Computed values

Mg-Y-Pt-Al compound Mg3Y3Pt2Al (P-62m, #189), (10-10) facet, 12.9 Å thick film by PBEsol (remark: doubtful) => density of states within about 0.2 eV of the Fermi level 0.774 states/eV per atom